formula & system & functional & remark & result \\
\hline
slab model of the tetragonal ZrO₂ (001) surface (P42/nmc, free-standing, 4 cation layers) & indexed in a 3.6 × 3.6 × 5.2 Å basis, double-sided H₂O adsorption, 2 per side per 26 Å² cell & r2SCAN+rVV10 & not checked against measurements; the film left that phase as it relaxed, and what it became depends on the search & ECN of cation layer 1 from each surface, averaged over the two sides 7.8; ECN of cation layer 2 from each surface, averaged over the two sides 6.7 \\
slab model of the tetragonal HfO₂ (112) surface (P42/nmc, free-standing, 4 cation layers) & indices based on a 3.6 × 3.6 × 5.2 Å unit cell, bare surfaces & r2SCAN+rVV10 & not checked against measurements; the film left that phase as it relaxed, and what it became depends on the search & ECN of cation layer 1 from each surface, averaged over the two sides 5.6; ECN of cation layer 2 from each surface, averaged over the two sides 6.4 \\
unsupported 8-cation-layer (101) slab cleaved from ferroelectric o-Hf₀.₅Zr₀.₅O₂ (Pca21) & polar c axis, alternating Hf and Zr planes, 1×2 supercell, 1 F⁻ adsorbed on the positive surface and 1 O replaced by F on the negative surface per 74 Å² cell & r2SCAN+rVV10 & not checked against measurements & ECN of cation layer 1 from the P+ surface 5.4; ECN of cation layer 2 from the P+ surface 6.5; ECN of cation layer 3 from the P+ surface 6.8; ECN of cation layer 4 from the P+ surface 6.8; ECN of cation layer 5 from the P+ surface 6.7; ECN of cation layer 6 from the P+ surface 6.8 \\